Computed values

[r2SCAN+rVV10] triclinic Mn2As2Se5 (space group No. 2): net magnetic moment μ = 0.0 μ_B/atom
[r2SCAN+U] tetragonal barium lanthanum manganese oxide (BaLaMn2O5) (space group No. 129): net magnetic moment μ = 0.0 μ_B/atom